Within DFT (PBE), Ag [Fm-3m] is found to have a ⟨v_F⟩ of 14.16 10⁵ m/s.
Within DFT (r2SCAN), InCuAu2 [P3m1] is found to have a ⟨v_F⟩ of 10.02 10⁵ m/s.
AgTi [P4/nmm] (on the lattice of TiCd) was studied in DFT (PBEsol) (remark: doubtful), where its ⟨v_F⟩ equals 2.364 10⁵ m/s.
Within DFT (LDA), HfAl3 [Pm-3m] (on the lattice of HfIr3) (remark: doubtful) is found to have a ⟨v_F⟩ of 8.017 10⁵ m/s.
Within DFT (PBEsol), CrB-type ScSi [Cmcm] (remark: doubtful) is found to have a ⟨v_F⟩ of 4.251 10⁵ m/s.
D022 Ga3Ta (+2.4% biaxial strain in the (001) plane, other dimensions held) was studied in DFT (r2SCAN) (remark: doubtful), where its ⟨v_F⟩ equals 3.708 10⁵ m/s.
SnIn2Au [P-6m2] was studied in DFT (PBE) (remark: doubtful), where its ⟨v_F⟩ equals 9.825 10⁵ m/s.
Within DFT (PBEsol), Au2InSn [P-6m2] (on the lattice of Au2AgSn) (remark: doubtful) is found to have a ⟨v_F⟩ of 10.90 10⁵ m/s and a c-axis unscreened plasma energy of 6.179 eV.
Within DFT (LDA), Heusler ZrAu2In [Fm-3m] (remark: doubtful) is found to have a ⟨v_F⟩ of 7.117 10⁵ m/s.
Sn3Ag [P-3m1] (on the lattice of AgIn3) was studied in DFT (r2SCAN) (remark: doubtful), where its ⟨v_F⟩ equals 9.549 10⁵ m/s.
hexagonal close-packed Mg was studied in DFT (r2SCAN) (remark: doubtful), where its ⟨v_F⟩ equals 9.236 10⁵ m/s.
Within DFT (r2SCAN), In2NSb [R3m] (on the lattice of In2NAs) (remark: doubtful) is found to have a ⟨v_F⟩ of 4.702 10⁵ m/s.
AlAg [R-3m] was studied in DFT (PBEsol) (remark: doubtful), where its ⟨v_F⟩ equals 8.608 10⁵ m/s.
Within DFT (PBE), TaNbP2 [P4/mmm] (remark: doubtful) is found to have a ⟨v_F⟩ of 6.138 10⁵ m/s.
WSi [Pm-3m] was studied in DFT (r2SCAN) (remark: doubtful), where its ⟨v_F⟩ equals 4.685 10⁵ m/s.
In2Ga [Fm-3m] (on the lattice of PtIn2) was studied in DFT (r2SCAN) (remark: doubtful), where its ⟨v_F⟩ equals 13.22 10⁵ m/s.